Calculated properties

SOGGA predicts that Br substituting for Te in Y5Ni2Te [Fmmm] (1 in 4) has a substitution energy of 0.86 eV.
PBEsol predicts that a substitutional Cd impurity at the In site (Cd_In) in UNi4In [#216] (1/4 substitution) has a substitution energy of 0.13 eV.
PBEsol predicts that a substitutional Zn impurity at the In site (Zn_In) (next to 4 Po) in AgIn2Po3At [#1] (1/8 substitution) has a substitution energy of 0.39 eV.
HSE06 predicts that a substitutional Ga impurity at the Rh site (Ga_Rh) in SrRhPF [#129] (1/8 substitution) has a substitution energy of 1.64 eV.
PET-OMAD-S (machine-learned potential) gives a substitutional N impurity at the Se site (N_Se) (site 2 of 4) in Zn2SSe [#6] (1/8 substitution) a substitution energy of 2.29 eV.
r2SCAN+D3(BJ) predicts that V substituting for Sn in 2H-SnS2 [P-3m1] (1 in 9) has a substitution energy of -0.55 eV.
r²SCAN gives a substitutional Cu impurity at the Ni site (Cu_Ni) (site 2 of 7) in PdNi7Ge4 [#6] (1/14 substitution) a substitution energy of 0.57 eV.
r²SCAN predicts that a substitutional Nb impurity at the Sn site (Nb_Sn) in Sr2SnO4 [#64] (1/4 substitution) has a substitution energy of -2.50 eV.
SevenNet-0 (machine-learned potential) gives a substitutional Br impurity at the F site (Br_F) in K3SeO4F [#140] (1/4 substitution) a substitution energy of 1.95 eV.
LDA predicts that a substitutional Mn impurity at the Ru site (Mn_Ru) in L21 VRu2Ga (1/16 substitution) (remark: doubtful: it includes the strain energy of another functional's geometry) has a substitution energy of 0.50 eV.
PBEsol predicts that a substitutional S impurity at the B site (S_B) (next to 1 B and 2 C) in YB2C [#55] (1/16 substitution) has a substitution energy of 2.31 eV.
r2SCAN+rVV10 predicts that a substitutional Bi impurity at the Se site (Bi_Se) (site 1 of 5) in Ge8SSe7 [#8] (1/14 substitution) has a substitution energy of 2.01 eV.
HSE06 predicts that Sr substituting for Ba in BaCu [R-3m] (1 in 14) has a substitution energy of 0.00 eV.
r2SCAN+rVV10 predicts that Cl substituting for N in CaRhN [P4/mmm] (1 in 8) has a substitution energy of 0.81 eV.
LDA predicts that Al substituting for Sn (next to 3 Ge and 1 Si) in Sn2Ge7Si7 [Pm] (1 in 4) (remark: doubtful: it includes the strain energy of another functional's geometry) has a substitution energy of -0.14 eV.
r²SCAN gives a substitutional Cr impurity at the vanadium site (Cr_V) in VP2O7 [#4] (1/4 substitution) (remark: doubtful) a substitution energy of 1.48 eV.
r2SCAN+SOC predicts that a substitutional Cd impurity at the Al site (Cd_Al) (site 3 of 3) in RuNi4Al5 [#123] (1/20 substitution) (remark: doubtful: it includes the strain energy of another functional's geometry) has a substitution energy of 1.82 eV.
WC gives K substituting for La (6-fold site) in La3RuTe2 [I4/mmm] (1 in 15) (remark: doubtful: it includes the strain energy of another functional's geometry) a substitution energy of 1.46 eV.
HSE06 predicts that a substitutional vanadium impurity at the Sn site (site 3 of 3) in Bi2Sn3As6 [#8] (1/9 substitution) (remark: doubtful: it includes the strain energy of another functional's geometry) has a substitution energy of -0.41 eV.
MACE-MPA-0 (machine-learned potential) predicts that a substitutional As impurity at the N site (As_N) (site 2 of 2) in Nb2CN [#187] (1/12 substitution) has a substitution energy of 4.14 eV.
r²SCAN predicts that La substituting for Ba in BaIrGa6 [P4/mmm] (1 in 4) has a substitution energy of -0.80 eV.
r2SCAN+SOC predicts that a substitutional Sb impurity at the As site (Sb_As) (4-fold site) in Ca2Cu4GeAs3 [#21] (1/9 substitution) (remark: doubtful: it includes the strain energy of another functional's geometry) has a substitution energy of 0.44 eV.
HSE06 gives a substitutional Sb impurity at the P site (Sb_P) in BaGaP2O8 [#147] (1/6 substitution) a substitution energy of 5.62 eV.
TM gives a substitutional Ag impurity at the Mg site (Ag_Mg) in SrMgCu2Si2 [#164] (1/4 substitution) (remark: doubtful: it includes the strain energy of another functional's geometry) a substitution energy of 0.69 eV.